Computed values

[r²SCAN+U] wolframite-type MgWO4: net magnetization = 0.00 μ_B/atom
[r²SCAN] NaLiTiO3 (C2/m): calculated density = 3.51 g/cc, energy relative to competing phases = 5 meV per atom, cohesive energy of the solid = 5.40 eV atom⁻¹
[r²SCAN+rVV10] Tl3SbTeSe2 (Cm, No. 8): compression modulus = 22 GPa
[r²SCAN] LiBe3AlO5 (R3m, No. 160): calculated density = 3.20 g/cc, energy relative to competing phases = 19 meV per atom, cohesive energy of the solid = 6.03 eV atom⁻¹
[HSE] CaB4 (Pnma, No. 62): calculated minimum direct band gap = 0.98 eV
[BEEF-vdW against the same mixture] KTcO(PO4) (C2/c, No. 15), compare: mixture: reaction energy for formation from competing phases with the BEEF-vdW functional = 74 meV per atom
[r²SCAN+rVV10] Tl3SbTe4 (I-43m): ΔE_f = -0.20 eV atom⁻¹
[r²SCAN+rVV10] CuAl2PS2 (I-4m2, No. 119): calculated minimum direct band gap = 1.46 eV
[r²SCAN+rVV10] RbGeBr3 (R3m, No. 160): calculated density = 3.92 g/cc, energy relative to competing phases = 19 meV per atom, cohesive energy of the solid = 3.02 eV atom⁻¹
[HSE] Mg3CrN4 (I-42m, No. 121): calculated minimum direct band gap = 3.20 eV
[r²SCAN+U] Ba3Ti2Tc2O11 (P2/m): calculated E_gap = 0.68 eV
[r²SCAN] CsTaCl6 (P42/mcm): calculated minimum direct band gap = 3.17 eV, calculated SOC-corrected band gap = 3.10 eV